Simulation summary

r2SCAN+SOC gives orthorhombic NaAu₃ZrSe₂S₂ [No. 35] an E_f of -0.71 eV per atom.